Simulation summary

polar orthorhombic (Pca21) Hf0.5Zr0.5O2 with Er on 6.25% of the cation sites and compensating vacancies on 1.56% of the O sites, film orientation (111), biaxial strain -2%, alloy model: one Hf15Zr15Er2O63 SQS, domain state: single, tensor axes: 1 = long axis, 3 = P direction from the fluorite reference by GGA-PBEsol (remark: not checked against measurements) → elastic constant C11 398 GPa, elastic constant C22 387 GPa, elastic constant C33 378 GPa, elastic constant C23 137 GPa, elastic constant C13 140 GPa, elastic constant C12 174 GPa
polar orthorhombic (Pca21) HfO2 with Mg on 3.12% of the cation sites and compensating vacancies on 1.56% of the O sites, (001) film at +2% biaxial strain, one quasi-random Hf31MgO63 cell, single domain, axis 1 the long one and 3 along the polarization as counted from fluorite by r2SCAN+rVV10 (remark: not checked against measurements) → elastic constant C11 266 GPa, elastic constant C22 374 GPa, elastic constant C33 366 GPa, elastic constant C23 109 GPa, elastic constant C13 73 GPa, elastic constant C12 79 GPa
calcium- and titanium-codoped wurtzite Al0.67Sc0.33N, with 4.17% and 4.17% of cation sites occupied, respectively, σ = 0, monodomain, single SQS configuration, Al28Sc16Ti2Ca2N48 by LDA (remark: not checked against measurements) → elastic constant C11 288 GPa, elastic constant C12 158 GPa, elastic constant C13 141 GPa, elastic constant C33 167 GPa, elastic constant C44 98 GPa
polar orthorhombic (Pca21) Hf0.5Zr0.5O2 with Y on 6.25% of the cation sites and compensating vacancies on 1.56% of the O sites, film orientation (001), biaxial strain -1%, alloy model: one Hf15Zr15Y2O63 SQS, domain state: single, tensor axes: 1 = long axis, 3 = P direction from the fluorite reference by LDA (remark: not checked against measurements) → elastic constant C11 422 GPa, elastic constant C22 396 GPa, elastic constant C33 399 GPa, elastic constant C23 144 GPa, elastic constant C13 145 GPa, elastic constant C12 189 GPa
wurtzite GaN alloyed with Lu at 16.7% of the cation sites, (0001) film, equibiaxial strain 0%, one SQS realization (Ga40Lu8N48), single polarization domain by r²SCAN (remark: not checked against measurements) → elastic constant C11 300 GPa, elastic constant C12 132 GPa, elastic constant C13 112 GPa, elastic constant C33 294 GPa, elastic constant C44 81 GPa
wurtzite GaN alloyed with Gd at 16.7% of the cation sites, (0001) film, equibiaxial strain 0%, one SQS realization (Ga40Gd8N48), single polarization domain by LDA (remark: not checked against measurements) → elastic constant C11 286 GPa, elastic constant C12 135 GPa, elastic constant C13 117 GPa, elastic constant C33 289 GPa, elastic constant C44 73 GPa
wurtzite GaN alloyed with Y at 33.3% of the cation sites, (0001) film, equibiaxial strain -1%, one SQS realization (Ga32Y16N48), single polarization domain by r2SCAN+rVV10 (remark: not checked against measurements) → elastic constant C11 236 GPa, elastic constant C12 132 GPa, elastic constant C13 123 GPa, elastic constant C33 228 GPa, elastic constant C44 55 GPa
polar orthorhombic (Pca21) Hf0.5Zr0.5O2 with Ti on 6.25% of the cation sites, (111) film at +1% biaxial strain, one quasi-random Hf15Zr15Ti2O64 cell, single domain, axis 1 the long one and 3 along the polarization as counted from fluorite by GGA-PBEsol (remark: not checked against measurements) → elastic constant C11 277 GPa, elastic constant C22 357 GPa, elastic constant C33 355 GPa, elastic constant C23 106 GPa, elastic constant C13 68 GPa, elastic constant C12 95 GPa
wurtzite Al0.75Sc0.25N carrying Hf on the cation sublattice at 4.17% site occupancy and C on the anion sublattice at 4.17% site occupancy, σ = 0, monodomain, single SQS configuration, Al34Sc12Hf2C2N46 by GGA-PBEsol (remark: not checked against measurements) → elastic constant C11 305 GPa, elastic constant C12 151 GPa, elastic constant C13 129 GPa, elastic constant C33 200 GPa, elastic constant C44 100 GPa
polar orthorhombic (Pca21) ZrO2 with La on 6.25% of the cation sites and compensating vacancies on 1.56% of the O sites, film orientation (001), biaxial strain -1%, alloy model: one Zr30La2O63 SQS, domain state: single, tensor axes: 1 = long axis, 3 = P direction from the fluorite reference by GGA-PBEsol (remark: not checked against measurements) → elastic constant C11 363 GPa, elastic constant C22 346 GPa, elastic constant C33 358 GPa, elastic constant C23 128 GPa, elastic constant C13 121 GPa, elastic constant C12 154 GPa
ZrO2:Y (Pca2₁, Y on 6.25% of cation sites, 1.56% of O sites vacant for charge balance), dopants filling adjacent (010) cation planes in turn, fully relaxed (zero stress), Zr30Y2O63 supercell, single ferroelectric domain, Voigt axes 1 ∥ long lattice vector and 3 ∥ P counted from fluorite by LDA (remark: not checked against measurements) → elastic constant C11 383 GPa, elastic constant C22 379 GPa, elastic constant C33 363 GPa, elastic constant C23 128 GPa, elastic constant C13 127 GPa, elastic constant C12 160 GPa
calcium- and hafnium-codoped wurtzite AlN, with 8.33% and 8.33% of cation sites occupied, respectively, σ = 0, monodomain, single SQS configuration, Al40Ca4Hf4N48 by LDA (remark: not checked against measurements) → elastic constant C11 324 GPa, elastic constant C12 143 GPa, elastic constant C13 123 GPa, elastic constant C33 276 GPa, elastic constant C44 97 GPa